Simulation summary

Within ωB97X-D3(BJ), gaseous TeH(NEtMe)⁻ (doublet, in loosely held pieces, anion of: (ethylmethylamido)hydridotellurium) is found to have a shortest Te-H distance of 1.663 Å and a Te-N distance of 4.584 Å.